Computed values

Crystal, Space group, Method, Remark, Computed band gap E_g [eV], observed
Yb2SbI, R-3m, HSE06, -, 0.86, -
Bi2CoSbO8, Cmmm, HSE06, -, 0.00, -
BiCrWO6, P42nm, r²SCAN+U, -, 2.28, -
ZnAuO2, P-1, HSE06, -, 1.70, -
Ge2VO6, P21/c, HSE06, -, 2.66, -
Y3InTe6, Cmc21, r²SCAN+rVV10, -, 0.99, -
NaSrRu2O8, I-4, HSE06, -, 0.00, -
RbK2AgO, P4/mmm, HSE06, -, 1.16, -
NiCr2O6, P-1, HSE06, -, 2.52, -
TaCrMnGa, F-43m, HSE06, -, 0.68, -
FrSeF6, R-3m, HSE06, -, 1.77, -
CoPd5P, P4/mmm, HSE06, -, 0.00, -
FrZn3F9, P6/mmm, HSE06, -, 0.00, -
MgBeSe2, I-42d, GW (G0W0@r²SCAN), -, 4.54, -
Cu2(SeO3)2·H2O, P21/c, HSE06, -, 3.66, -
BaCuInF7, C2/c, HSE06, -, 5.42, -
K3CeDy3Se8, R-3m, r²SCAN+rVV10, 4f levels left out, 1.09, -
Rb2WF7, C2/c, r²SCAN+U, -, 2.16, -
Tl3ZnBr5, I4/mcm, HSE06, -, 3.69, -
Ni2Fe3V(PO4)6, R3, HSE06, -, 2.58, -
Sc3RuGaAl2Ge2, Amm2, r2SCAN, -, 0.00, -
Pd2Te3, Cmcm, HSE06, -, 0.51, -
CrRhTe4, P2/m, HSE06, -, 0.00, -
K4Eu2UGe4O16, P-1, HSE06, -, 3.59, -
C5H12CdCl3N, Cc, r²SCAN+rVV10, -, 4.83, -
C14H10CuN2O8, P-1, HSE06, -, 3.03, -
Nb4Ni4Si7, I4/mmm, r2SCAN, -, 0.00, -
Rb4CuHg3F12, I4/mmm, HSE06, -, 2.76, -
C18H13BrO2S, P21, r²SCAN+rVV10, -, 2.10, -
KZn2Br5, P21/m, HSE06, -, 4.37, -
C24H35I2NO5, P1, HSE06, -, 4.44, -
zinc germanium diphosphide, P-4m2, HSE06, -, 0.93, ZnGeP2 (I-42d): band gap = 2.2 eV